Simulation summary

crystal & symmetry & system & functional & remark & result & observed \\
\hline
WMo3Se4Te4 & P-6m2 & - & rev-vdW-DF2 & - & volume 22.8 Å³ per atom & - \\
CdMgS2 & R3m & +1.5% biaxial strain in the (0001) plane & HSE06@PBE & - & theoretical band gap 2.73 eV & - \\
tetragonal O₆Sm₂VZn & P4/mmm & - & GGA-PBEsol & - & net magnetic moment 1.10 μB per atom & - \\
hexagonal MoS₄W & P-6m2 & (0001) in-plane biaxial strain of +1.5%, no out-of-plane cell relaxation & GGA-PBE & - & hole mass (harmonic mean over directions) 0.638 m_e & - \\
trigonal AgCoNi & P3m1 & uniaxial strain ε = -2.25% along [0001] & GGA-PBEsol & doubtful & volume 12.5 Å³ per atom & - \\
WMo2ReS8 & Pmm2 & - & LDA & - & density of states within about 0.4 eV of the Fermi level 0.265 states/eV per atom & - \\
In2Al2As3P & Amm2 & - & GGA-PBE & - & volume 25.6 Å³ per atom & - \\
rhombohedral AlGa₃O₆ & R3 & under biaxial strain of +1.5% in the (0001) plane & GFN1-xTB (tight binding) & - & energy relative to the unstrained cell 4.224 meV/atom; mean in-plane stress, positive in tension 4.307 GPa & - \\
orthorhombic Ag₂CuSn & Pmn2₁ & at p = 5 GPa & GGA-PBEsol & - & volume 16.1 Å³ per atom & - \\
B2 MgTl & Pm-3m & +1.5% biaxial strain in the (001) plane & r²SCAN & without LO-TO splitting & highest zone-center phonon frequency 147 cm⁻¹ & - \\
fluorite-type cobalt disilicide & - & under biaxial strain of -1.6% in the (110) plane & LDA & - & density 5.276 g/cm³; mean distance to the nearest neighbour 2.264 Å; shortest distance from Co to its first shell of neighbours 2.264 Å; longest distance from Co to its first shell of neighbours 2.286 Å; strain normal to the (110) plane 1.321 % & unstrained CoSi2 (Fm-3m): density = 4.9 g/cm³ (300 K) \\
trigonal Cd₂MgSe₄Zn & P3m1 & - & MACE-MPA-0+D3(BJ) (machine-learned potential) & - & volume 26.6 Å³ per atom & - \\
monoclinic NbS₃Se₅W₃ & Cm & uniaxial strain ε = -1% along [001] & PBE+D3(BJ) & - & volume 19.1 Å³ per atom & - \\
monoclinic AlGa₂N₄Sc & Pm & - & GGA-PBE & - & volume 12.2 Å³ per atom & - \\
monoclinic Pt₂SSe₃ & Cm & under biaxial strain of -1.6% in the (100) plane & LDA & - & volume 18.8 Å³ per atom & - \\
CaNb2O6 & Fm-3m & - & LDA & - & mean electron effective mass 0.37 electron masses & - \\
trigonal Br₁₂PtRb₄Ti & P-3m1 & - & HSE & - & theoretical band gap 2.35 eV & - \\
rhombohedral GeSi₇ & R3m & under biaxial strain of -2% in the (0001) plane & LDA & - & volume 19.5 Å³ per atom & - \\
rhombohedral Pb₄S₃Se & R-3m & uniaxial strain ε = -2.4% along [0001] & GGA-PBEsol & - & theoretical band gap 0.00 eV & - \\
orthorhombic copper metastannate (CuSnO₃) & Pca2₁ & - & MACE-MPA-0 (machine-learned potential) & without LO-TO splitting & highest zone-center phonon frequency 595 cm⁻¹ & - \\
rhombohedral CHfSiW & R3m & +2% uniaxial deformation along [1-100], cell otherwise fixed & WC & - & theoretical band gap 0.00 eV & - \\
Ga₂In₂SSe₃ & - & free-standing 2D crystal, biaxially strained in plane by -1.5% & GLLB-SC & doubtful & hole mass (harmonic mean over directions) 0.333 m_e & - \\
rhombohedral Ge₃N₈Si₃ & R3 & - & GGA-PBE & doubtful & hole mass (harmonic mean over directions) 1.497 m_e & - \\
tetragonal Si₁₁Sn & P-4m2 & - & GGA-PBEsol & - & theoretical band gap 0.17 eV & - \\